Pb3Sn2HgTe6 (space group P-1), bismuth substituting for tellurium (BiTe) (next to 3 Pb and 3 Sn), 1 of 18 replaced by DFT-LDA → DOS within ~0.4 eV of E_F 0.300 states/eV per atom
Mg2TiO4 (space group P4122) by HSE06 hybrid DFT (remark: doubtful: it includes the strain energy of another functional's geometry) → E_f -3.1 eV per atom; vs expt.: Mg2TiO4 (Fd-3m): formation enthalpy -2164 kJ/mol, or -3.2046 eV/atom (298 K)
Mn (space group P63/mmc), (0001) surface, d_slab = 5.9 Å by DFT (PBEsol) → surface formation energy 3.2 J/m^2
Ba3HfTi2O9 (space group P-3m1), vanadium substituting for titanium, 1 of 4 replaced by r2SCAN+rVV10 → net spin magnetic moment per cell 1 Bohr magnetons, largest local spin magnetic moment μ_spin 0.852 Bohr magnetons
CoCu3Al5 (space group I-4m2), (100) surface, d_slab = 8.0 Å by DFT (PBEsol) → net magnetic moment μ 0.0 Bohr magnetons per atom
K2CN2 (space group C2/m), (100) surface, d_slab = 10.9 Å by DFT (PBEsol) → ionisation energy 3.3 eV
CrMoC (space group Ima2) by DFT (PBEsol) → E_f 0.1 eV per atom
CaWO4 (space group I41/a), (101) surface, d_slab = 9.5 Å by WC → electron affinity 1.9 eV
TaNbWSi6 (space group Fmm2), (010) surface, d_slab = 8.0 Å by r2SCAN meta-GGA → surface formation energy 2.1 J/m^2
Al3Ga3S6Te2Se (space group Cm) by PET-OMat-S (machine-learned potential) → atomic volume 25 Å^3/atom
MgGaAs (space group C2), (100) surface, d_slab = 14.8 Å by MVS → calculated lowest direct bandgap 0.836 eV
BaPd2Sb2, (100) surface slab, approximately 7 Å thick by HSE06 hybrid DFT → vacuum work function 3.8 eV